Calculations on Sc5Ge4 (Cmce) with r2SCAN yield a shear modulus μ of 41 GPa and an elastic modulus of 107 GPa.
With PBEsol, we obtain for Ti2GeN (P6_3/mmc, No. 194) a shear modulus μ of 97 GPa and an elastic modulus of 248 GPa.
With r²SCAN+D4, we obtain for monoclinic GeAs (C2/m) a shear modulus μ of 24 GPa and an elastic modulus of 57 GPa.
Calculations on the Zr-Co-Cu-Sn compound Zr2CoCuSn2 (I-42d, No. 122) with r²SCAN+rVV10 yield a shear modulus μ of 77 GPa and an elastic modulus of 194 GPa.
With r2SCAN, we obtain for iridium pernitride (IrN2) (P2_1/c, No. 14) a shear modulus μ of 226 GPa and an elastic modulus of 562 GPa.
With r2SCAN, we obtain for the nickel germanide Ni19Ge12 (C2, No. 5) a shear modulus μ of 62 GPa and an elastic modulus of 166 GPa.
Calculations on AuInI4 (C2/c) with r²SCAN+rVV10 yield a shear modulus μ of 4 GPa and an elastic modulus of 11 GPa.
Calculations on cesium tetrachloromanganate(II) (Cs2MnCl4) (I4/mmm, No. 139) with r²SCAN+U+rVV10 yield a shear modulus μ of 8 GPa and an elastic modulus of 22 GPa.